compound & symmetry & system & method & result \\
\hline
TiIn & Pm-3m & fixed HfIn cell & r2SCAN & magnetic moment per atom 0.65 μB per atom \\
1T-SnSe2 & P-3m1 & -1.5% [1-100] uniaxial strain & PBE+D3(BJ) & E(ε) − E(0) 1.640 meV atom⁻¹; σ (uniaxial, tension positive) -1.369 GPa \\
Zn2SeTe & P3m1 & - & SevenNet-0 (machine-learned potential) & compression modulus 46 GPa \\
FeCoPdNi & Pmmm & - & PBE & average DOS within approximately ±0.2 eV of the Fermi level 0.679 states/eV per atom; avg. Fermi velocity vF 3.445 10⁵ m/s; spin polarization near EF -60.29 %; highest spin moment of any atom 2.838 Bohr magnetons \\